Computed values

compound	space group	system	lab value	functional	work function φ [eV]
Zr2TiVN4	R-3m	(01-18) surface	-	r2SCAN	2.3
IrSi2 (331)	Fm-3m, No. 225	-	-	r2SCAN	4.9
ZrIrSi (201)	Pnma, No. 62	-	-	r2SCAN	4.0
LaCu3O4	Pm-3n	(211) surface	-	r2SCAN	4.6
WN (10-10)	P63/mmc, No. 194	-	WN (phase not stated): work function = 5 eV	r2SCAN	4.9
Zr2NbGe2	P4/mbm	(201) surface	-	r2SCAN	4.2
AgBi3 (010)	Imm2, No. 44	-	-	r²SCAN+rVV10	4.1
CrNiB3 (131)	Cmcm, No. 63	-	-	r2SCAN	5.0